DFT results

FeH2Sn (Cmmm)
functional: DFT (PBEsol)
total magnetic moment per atom: 0.49 Bohr magnetons per atom

Bi2CoFeO6 (R3)
functional: RPBE
total magnetic moment per atom: 0.50 Bohr magnetons per atom